DFT results

* Ca3Ag4In4 (space group Immm): r2SCAN meta-GGA ε″ (interband, 0.5 eV) 74, ε″ (interband, 0.75 eV) 39, ε″ (interband, 1 eV) 32, ε″ (interband, 1.25 eV) 26, ε″ (interband, 1.5 eV) 20, ε″ (interband, 2 eV) 15